First-principles data

When H2 adsorbed on bare α-quartz SiO2(0001), closed by siloxane bridges (coverage 0.70 per nm², intact) is calculated with ωB97M-V//r2SCAN+rVV10 (remark: not checked against measurements), the Ead (negative values indicate attraction to the surface) is -0.06 eV. When HfCp2Me2 adsorbed on Si(100)-(2×1), with one H on each dimer atom (molecular adsorption, coverage 0.85 nm⁻²) is calculated with r2SCAN+rVV10 (remark: not checked against measurements), the Ead (negative values indicate attraction to the surface) is -0.52 eV. When GeCl4 adsorbed on hydroxylated monoclinic HfO2(-111), with 2.3 terminal OH and 2.3 bridging OH per nm² (coverage 0.76 per nm², intact) is calculated with RPBE-D3//r2SCAN+rVV10 (remark: not checked against measurements; at best metastable, as a reacted form is lower in r2SCAN+rVV10), the Ead (negative values indicate attraction to the surface) is -0.83 eV. We ran r2SCAN+rVV10//rev-vdW-DF2 on H2O on Ru(0001) with 11.8 preadsorbed O atoms per nm² (surface cell area 1.02 nm²) (remark: the same calculation in rev-vdW-DF2 missed its lab check on clean surfaces; the layer rearranges into a higher form than its reference, and a lower one may exist) and found that its adsorption energy, with more negative values meaning stronger binding is -0.91 eV and its adsorption energy relative to that on the clean surface (positive = destabilized) is -0.16 eV. When H2S adsorbed on TiN(111), with a full layer of O in the places of the next N (coverage 1.08 per nm², intact) is calculated with rev-vdW-DF2 (remark: not checked against measurements; an idealized termination), the Ead (negative values indicate attraction to the surface) is -0.16 eV. When Ga(NEt2)3 adsorbed on hydroxylated α-Al2O3(0001), with 15.3 bridging OH per nm² (molecular adsorption, coverage 0.73 nm⁻²) is calculated with r2SCAN+rVV10 (remark: not checked against measurements; counts from the monomer, though the vapour can be largely dimers; a bond of the surface opens), the Ead (negative values indicate attraction to the surface) is -1.37 eV.